First-principles data

Ru(0001) slab with an ordered (2×2) overlayer of O adatoms in threefold hcp positions (¼ monolayer), surface Ru atom (bonded to 9 Ru, and to As of the adsorbate; 1.2 Å below the adsorbate-free surface's top heavy atom) beside intact adsorbed AsH3, surface concentration Γ = 0.99 nm⁻²
functional: RPBE ΔSCF on r2SCAN+rVV10 geometries
remark: its lab check passed, but had no case like this; at best metastable, as a reacted form is lower
Fermi-referenced Ru 3d5/2 XPS binding energy calibrated to a single measured peak: 279.66 eV
ΔBE(Ru 3d5/2) vs. the substrate peak: -0.34 eV

bare RuAl(110) surface, surface Ru atom (bonded to 6 Al and 4 Ru, and to O of the adsorbate; level with the adsorbate-free surface's top heavy atom; one of 2 alike) beside adsorbed atomic O, surface concentration Γ = 1.00 nm⁻²
functional: PBEsol ΔSCF on r2SCAN+rVV10 geometries
remark: its lab check passed, but had no case like this; its calibration, in a metal, may not carry over
Fermi-referenced Ru 3d5/2 XPS binding energy calibrated to a single measured peak: 279.03 eV